K2BaO2 [P-3m1] | r2SCAN+rVV10 | net spin moment 0.00 μ_B/atom
Ba3GeNb32O56 [P1] | r2SCAN meta-GGA | crystal density 6.30 g/cc | ΔE vs. competing phases 21 meV/atom | atomization energy per atom 6.79 eV per atom
(2-1-12) Y6Zr3NbSn6 surface [P312, #149] | r2SCAN meta-GGA | work function 3.58 eV
(110) Co3Rh3Al2 surface [P4/mmm, #123] | r2SCAN meta-GGA | surface energy σ 2.21 J m⁻²
delafossite copper indium oxide [R-3m, #166] | HSE06 hybrid DFT | ΔHf -1.22 eV per atom
BaCdO [P4/nmm] | r2SCAN meta-GGA | G 25 GPa | Young modulus 66 GPa
CsKAl6O4N4 [C222, #21] | r2SCAN meta-GGA | volume per atom 12.4 Å^3/atom
CaMg8Hg22RuSe32 [P-42m, #111] | r2SCAN+rVV10 (remark: the magnetic order is undecided) | net spin moment 0.00 μ_B/atom
strontium selenogallate [Fddd, #70] | r2SCAN meta-GGA | net spin moment 0.00 μ_B/atom
Bi2P3N7 [P-421m, #113] | r2SCAN meta-GGA | G 98 GPa | Young modulus 239 GPa
LuNiIn2 [Cmcm] | r2SCAN meta-GGA | compression modulus 94 GPa
BaCaAlTaO6 [F-43m] | G0W0 from r2SCAN (with r2SCAN's spin-orbit coupling added) | smallest direct bandgap in single-shot GW (G₀W₀) with spin–orbit effects 5.74 eV | computed difference between the direct and fundamental band gaps (G0W0+SOC) 0.00 eV